Calculations on the gas-phase reaction Al(CH3CH(CH3)O)(CH3)2 + SiF(OSiH3)3 → Al(CH3CH(CH3)O)(CH3)F + Si(CH3)(OSiH3)3 (second reactant: a molecular model of a fluoride; surface modeled: silica) with PBE0-D3(BJ)//ωB97X-D3(BJ) (remark: not checked against measurements) yield a 298 K reaction enthalpy of -48.8 kJ/mol.

With ωB97M-V//r2SCAN+rVV10, we obtain for F2 at the CH3-terminated Si(111) surface, one CH3 per topmost Si (coverage 0.87 per nm², reacted: split into CH3F (with CH3 from the surface, unbound) and F (on Si), 1 F-F bond opened) (remark: not checked against measurements) a reactive adsorption energy relative to the gas-phase molecule (negative = exothermic) of -6.06 eV.

Calculations on the band of the bend of CH bonded to two C and Ru (mixed with the bend of CH bonded to two C; the 2nd highest in wavenumber of 6 such; one mode per cell) at the reacting site after the step RuCp2 → Ru(C5H5)* + C5H5* on bare Al(111) (1.1 nm² cell) with r2SCAN+rVV10 (remark: not checked against measurements; the product may have lower forms) yield an IR intensity per cell from the dynamic dipole normal to the surface of 0.0 km/mol.

With optB88-vdW//rev-vdW-DF2, we obtain for Ir(cod)Cp adsorbed on Ir(211) precovered with 7.7 CO per nm² (1.82 nm² cell, cod: 1,5-cyclooctadiene) (remark: the same calculation in rev-vdW-DF2 missed its lab check on clean surfaces; it binds differently on the clean surface) a coverage-induced change in adsorption energy from the clean surface (positive if weaker) of 2.15 eV.

With harmonic transition-state theory on RPBE//rev-vdW-DF2, we obtain for the reaction AlH2(N(CH3)3)* → AlH(N(CH3)3)* + H* on Al/Cu-terminated θ-CuAl2(101) a base-10 logarithm of the forward reaction rate constant in s⁻¹ at 200 °C of 11.1, a base-10 logarithm of the forward reaction rate constant in s⁻¹ at 300 °C of 11.4, a base-10 logarithm of the forward reaction rate constant in s⁻¹ at 400 °C of 11.7 and a log10 of the reverse rate constant in s⁻¹ at 300 °C, per site at unit coverages of 9.6.

With r2SCAN, we obtain for a normal Ge-Si bond close to the Ge(001)/SiO2 interface (d = 0.2 Å from interface 2 into a-SiO2, first shell 2 Ge / 1 O / 1 Si) (remark: one site in one model; one charge is only metastable; includes a wider rearrangement of the stack; the defect moves or rebonds away from this site; not converged with the cell's size; the same calculation in HSE06 missed its lab check) a (+2/+1) charge transition level above the Ge VBM of -0.23 eV.

Calculations on antipolar orthorhombic (Pbca) HfO2 with Al on 12.5% of the cation sites and compensating vacancies on 3.12% of the O sites (clamped to the polar phase's (111) plane at -2% biaxial strain, in its own lowest orientation, one quasi-random Hf28Al4O62 cell) with r2SCAN+rVV10 (remark: not checked against measurements; a more distorted form of the stress-free polar phase is lower) yield a ΔE relative to the polar Pca2_1 film of -30.1 meV per formula unit.

With r2SCAN, we obtain for AlAs (space group F-43m, #216) (tensile axis [100], superimposed isotropic tension held at 2 GPa, remaining stresses relaxed, with the hydrostatically expanded crystal as the stress and strain reference) a strain enthalpy at 15% tensile strain of 142.1 meV per atom, a strain enthalpy at 17.5% tensile strain of 193.2 meV per atom, a strain enthalpy at 20% tensile strain of 251.4 meV per atom, a strain enthalpy at 22.5% tensile strain of 315.9 meV per atom, a strain enthalpy at 25% tensile strain of 386.0 meV per atom and a strain enthalpy at 27.5% tensile strain of 460.7 meV per atom.